Simulation summary

Compound; Case; Functional; Remark; ⁷¹Ga NMR quadrupolar coupling parameter C_Q [MHz]; Asymmetry parameter η of the electric field gradient tensor
amorphous InGaZnO4; "Ga atom (bonded to 4 O; 3.39 Å from the defect) at an O vacancy (charge +2; the missing O was bonded to 2 In and 1 Ga; nearest metals In at 2.3 Å, In at 2.5 Å, Ga at 3.0 Å, In at 3.2 Å and Ga at 3.4 Å)"; r2SCAN meta-GGA; "such values missed their lab check; a learned potential made the glass"; -17.4; 0.43